Calculated properties

Q: What does MACE-MPA-0 (machine-learned potential) give for the W-Al compound WAl4 [#87] (remark: doubtful: the cell is unstable against strain in DFT)?
A: The shear modulus (Hill average) is 94.90 GPa, the Young's modulus (Hill average) is 238.9 GPa, the elastic constant C11 is 266.7 GPa, the elastic constant C12 is 110.7 GPa, the elastic constant C13 is 125.7 GPa and the elastic constant C33 is 228.8 GPa.